r2SCAN+rVV10 run on amorphous silicon nitride with excess silicon and 13 at.% incorporated H (SiN:H, simulated as Si52N56H16), reaction Si-Si + NH3 → Si-NH2 + H-Si of one molecule with one Si-Si bond, at one 2.36 Å bond picked as typical, with the attacked Si bonded to 1 H, 2 N and 1 Si, and the leaving Si to 3 N and 1 Si at angles of 104°, 107° and 116° to the bond, in the product (remark: the glass is a bond-switching model) finished: partial charge of the attacked silicon from Bader analysis = 3.02 e, QTAIM charge of the leaving Si atom = 3.01 e, net Bader charge on the reacting molecule's N = -1.70 e, AIM charge on the hydrogen atom being transferred = -0.71 e